Simulation summary

r2SCAN run on Mg4HgO5 (space group R-3m) finished: computed direct band gap = 2.55 eV
HSE06 run on dibarium ferrite (space group Cmcm) finished: computed direct band gap = 4.45 eV
r2SCAN+rVV10 run on YSn2TaN4 (space group I-42m) finished: computed direct band gap = 0.58 eV
r2SCAN run on Ba3YInSb4 (space group P2_1/c) finished: computed direct band gap = 0.84 eV